Simulation summary

WC-type MoP(11-20), slab thickness = 6.4 Å by PBEsol => surface formation energy 2.67 J/m^2
In2BaSiGe(1 0 0) (space group I4mm, no. 107), slab thickness = 9.2 Å by PBEsol => surface formation energy 0.56 J/m^2
CdAuMg2(1 1 0) (space group Fm-3m, no. 225), slab thickness = 9.4 Å by PBE+D3(BJ) (remark: doubtful: it includes the strain energy of another functional's geometry) => surface formation energy 1.06 J/m^2
ordered Sn0.5Ge0.5(1 0 0) (space group C2/m, no. 12), slab thickness = 16.1 Å by PET-OMat-S (machine-learned potential) => surface formation energy 0.32 J/m^2
AlGaNAs(11-20) (space group R3m, no. 160), slab thickness = 3.5 Å by r2SCAN+rVV10 (remark: doubtful: it includes the strain energy of another functional's geometry) => surface formation energy 0.35 J/m^2
rock-salt TiC(0 0 1) (space group Fm-3m, no. 225), slab thickness = 6.4 Å by r2SCAN+rVV10 (remark: doubtful: it includes the strain energy of another functional's geometry) => surface formation energy 2.11 J/m^2; vs experiment: TiC (Fm-3m): mean surface energy 1.19 J/m² (face)
CuAsN2(1 1 0) (space group I-42d, no. 122), slab thickness = 6.4 Å by MACE-MPA-0 (machine-learned potential) => surface formation energy 0.44 J/m^2
Co2MoB4(0 0 1) (space group Immm, no. 71), slab thickness = 12.4 Å by PBE => surface formation energy 2.33 J/m^2
MoW2Ta2(0 1 0) (space group Cm, no. 8), slab thickness = 6.7 Å by EAM (force field) => surface formation energy 2.29 J/m^2
pyrite-type IrO2(1 1 0), slab thickness = 6.9 Å by r2SCAN => surface formation energy 2.25 J/m^2
VTa2C3(10-10) (space group P-3m1, no. 164), slab thickness = 5.4 Å by PET-OMat-S (machine-learned potential) => surface formation energy 3.02 J/m^2
RbO (space group Immm), (100) surface, 12.5 Å film by MACE-MPA-0 (machine-learned potential) => surface formation energy 0.37 J/m^2
Ni2ScSi2(1 0 0) (space group I4/mmm, no. 139), slab thickness = 7.6 Å by PET-OMat-S (machine-learned potential) => surface formation energy 1.78 J/m^2
PdNiGe (space group Pmn21), (100) surface, 3.9 Å film by PBE (remark: doubtful: it includes the strain energy of another functional's geometry) => surface formation energy 1.21 J/m^2
K2S (space group Fm-3m), (111) surface, 4.3 Å film by LAK (remark: doubtful: it includes the strain energy of another functional's geometry) => surface formation energy 0.23 J/m^2
Hf4ZrC2N3 (space group Imm2), (010) surface, 6.9 Å film by PBE => surface formation energy 1.55 J/m^2
HfTiO4 (space group P21212), (010) surface, 5.1 Å film by PBEsol => surface formation energy 1.20 J/m^2
clinopyroxene MgGeO3 (space group C2/c), (001) surface, 10.3 Å film by PBE => surface formation energy 1.16 J/m^2
rutile VO2(1 0 0), slab thickness = 11.4 Å by PET-OMat-S (machine-learned potential) => surface formation energy 1.03 J/m^2
Zn5SeTe4 (space group R3m), (11-20) surface, 6.4 Å film by PBE (remark: doubtful: it includes the strain energy of another functional's geometry) => surface formation energy 0.30 J/m^2
LiNbO3-type TaLiO3(11-20), slab thickness = 5.1 Å by RPBE (remark: doubtful: it includes the strain energy of another functional's geometry) => surface formation energy 0.79 J/m^2
LaAgO2 (space group R-3m), (11-20) surface, 5.8 Å film by MACE-MPA-0 (machine-learned potential) => surface formation energy 0.77 J/m^2
Na2S (space group Pnma), (001) surface, 8.3 Å film by PBEsol => surface formation energy 0.39 J/m^2
ordered PtGe0.5Si0.5(0 1 0) (space group P21/m, no. 11), slab thickness = 5.5 Å by PBE => surface formation energy 1.23 J/m^2
GaIn2Sb3(11-20) (space group P3m1, no. 156), slab thickness = 6.8 Å by PBEsol => surface formation energy 0.47 J/m^2
low quartz (SiO2), (0001) slab, slab thickness = 7.3 Å by PBE+D3(BJ) (remark: doubtful: it includes the strain energy of another functional's geometry) => surface formation energy 2.37 J/m^2; vs experiment: SiO2 (quartz, P3121): mean surface energy 0.78 J/m² (powder)
TaTiGe2Si2(1 0 0) (space group C2, no. 5), slab thickness = 4.3 Å by PET-MAD-S 1.6 (machine-learned potential) => surface formation energy 1.46 J/m^2
tetragonal Cu3Ba2YO6(1 0 1) (space group P4/mmm, no. 123), slab thickness = 3.7 Å by r2SCAN => surface formation energy 1.00 J/m^2
Ni3Pd2(0 0 1) (space group Immm, no. 71), slab thickness = 20.3 Å by MEAM (force field) => surface formation energy 1.82 J/m^2
NiCoSi4(11-20) (space group R-3m, no. 166), slab thickness = 3.8 Å by PET-OMat-S (machine-learned potential) => surface formation energy 1.45 J/m^2
NbHfCN(1 1 0) (space group P4/mmm, no. 123), slab thickness = 9.0 Å by PET-OMAD-S (machine-learned potential) => surface formation energy 1.44 J/m^2
C40 NbSi2(0001), slab thickness = 4.4 Å by PBEsol => surface formation energy 2.37 J/m^2